Calculated properties

With CCSD(T)//ωB97X-D3(BJ), we obtain for the gas-phase ion-pair formation e⁻ + TaCl3(OMe) → TaCl2(OMe)⁺ + Cl⁻ + e⁻ (remark: not checked against measurements) a thermochemical onset at 0 K of 7.56 eV.
Calculations on the gas-phase dissociative electron attachment e⁻ + Fe(C2Me2)(CO)4 → Fe(CO)4⁻ + MeC≡CMe (C2Me2: 2-butyne) with r2SCAN-D4//ωB97X-D3(BJ) (remark: not checked against measurements; the double hybrid and the other functionals disagree) yield a thermochemical onset at 0 K of -1.31 eV.
With CCSD(T)//ωB97X-D3(BJ), we obtain for the gas-phase ion-pair formation e⁻ + PCl2(NHtBu) → PCl(NHtBu)⁺ + Cl⁻ + e⁻ (remark: not checked against measurements) a thermochemical onset at 0 K of 6.45 eV.
Calculations on the electron-induced heterolytic dissociation NbCl5(C2H4) → NbCl5⁻ + C2H4⁺ in the gas phase with PBE0-D3(BJ)//ωB97X-D3(BJ) (remark: not checked against measurements) yield a thermochemical onset at 0 K of 7.31 eV.
With PBE0-D3(BJ)//ωB97X-D3(BJ), we obtain for the gas-phase ion-pair formation e⁻ + TiCl4·C5H5N → TiCl4⁻ + C5H5N⁺ + e⁻ (py: pyridine) (remark: not checked against measurements) a thermochemical onset at 0 K of 6.78 eV.
Calculations on the gas-phase ion-pair formation e⁻ + Co(CO)2(NO)·C5H5N → Co(CO)2(NO)⁻ + C5H5N⁺ + e⁻ (py: pyridine) with ωB97M-V//ωB97X-D3(BJ) (remark: not checked against measurements; spin-contaminated) yield a thermochemical onset at 0 K of 8.63 eV.
With PBE0-D3(BJ)//ωB97X-D3(BJ), we obtain for the gas-phase dissociative ionization e⁻ + Zr(NMe2)3(O2CH) → Zr(NMe2)2(O2CH)⁺ + NMe2 + 2 e⁻ (remark: not checked against measurements) a thermochemical onset at 0 K of 8.80 eV.
Calculations on the gas-phase dissociative electron attachment e⁻ + Y(NMe2)2(OH) → Y(NMe2)(OH)⁻ + NMe2 with PBE0-D3(BJ)//ωB97X-D3(BJ) (remark: not checked against measurements) yield a thermochemical onset at 0 K of 2.68 eV.
Calculations on dissociative ionization of isolated Mg(OH)(2,4-pentanedionate) by electron impact, forming Mg(OH) plus a rearranged 2,4-pentanedionate cation and 2 electrons (acac: acetylacetonato) with PBE0-D3(BJ)//ωB97X-D3(BJ) (remark: not checked against measurements) yield a thermochemical onset at 0 K of 13.38 eV.
Calculations on the gas-phase dissociative electron attachment e⁻ + WCl5(OtBu) → WCl5⁻ + OtBu with ωB97M-V//ωB97X-D3(BJ) (remark: not checked against measurements; far from the other functionals) yield a thermochemical onset at 0 K of -0.77 eV.
With ωB97M-V//ωB97X-D3(BJ), we obtain for the gas-phase dissociative electron attachment e⁻ + NbCl5(NCMe) → NbCl5⁻ + MeCN (NCMe: acetonitrile) (remark: not checked against measurements) a thermochemical onset at 0 K of -2.67 eV.
Calculations on the gas-phase dissociative ionization e⁻ + WCl5(OSiMe3) → WCl4(OSiMe3)⁺ + Cl + 2 e⁻ with B2GP-PLYP-D3(BJ)//ωB97X-D3(BJ) (remark: not checked against measurements) yield a thermochemical onset at 0 K of 10.04 eV.